First-principles data

TiHf3S8, two-dimensional (2D) nanosheet, strained -3% along both in-plane axes by DFT (PBEsol) → CBM depth below vacuum 5.6 eV
CdGe5O6, sheet by r2SCAN+rVV10 (remark: doubtful) → CBM depth below vacuum 3.5 eV
Sn2HfS6, sheet by HSEsol → CBM depth below vacuum 5.5 eV
Sn3S4Se2, two-dimensional (2D) nanosheet by HSE06@PBE → CBM depth below vacuum 5.0 eV
cadmium(II) bromide (CdBr2), two-dimensional (2D) nanosheet by HSE06 hybrid DFT → CBM depth below vacuum 3.7 eV
C3NH5Br, two-dimensional (2D) nanosheet by HSEsol → CBM depth below vacuum 2.2 eV
indium(II) selenide (InSe), two-dimensional (2D) nanosheet by DFT (PBEsol) → CBM depth below vacuum 4.4 eV
ZrS2, sheet, on the lattice of SnS2 by r2SCAN meta-GGA → CBM depth below vacuum 5.3 eV
chromium(III) oxide chloride (CrOCl), two-dimensional (2D) nanosheet, uniaxially strained in-plane by +0.5%, normal to a shortest lattice vector by PBEsol+U → CBM depth below vacuum 5.1 eV
MoWO6, two-dimensional (2D) nanosheet, strained +1% along both in-plane axes by r2SCAN meta-GGA (remark: doubtful) → CBM depth below vacuum 7.5 eV
GeBiSbTe4, two-dimensional (2D) nanosheet by HSE06@PBE → CBM depth below vacuum 4.0 eV
ScGeBiTe4, two-dimensional (2D) nanosheet, strained +1.5% along both in-plane axes by HSEsol (remark: doubtful) → CBM depth below vacuum 5.1 eV
ScSbSe3, two-dimensional (2D) nanosheet, strained +0.8% along both in-plane axes by DFT (PBEsol) (remark: doubtful) → CBM depth below vacuum 5.2 eV
magnesium dichloride (MgCl2), two-dimensional (2D) nanosheet, strained +1% along both in-plane axes by HSE12s → CBM depth below vacuum 1.8 eV
aluminium monoselenide (AlSe), two-dimensional (2D) nanosheet by r2SCAN meta-GGA → CBM depth below vacuum 3.7 eV
Al2TeSe, two-dimensional (2D) nanosheet by HLE17 (remark: doubtful) → CBM depth below vacuum 4.4 eV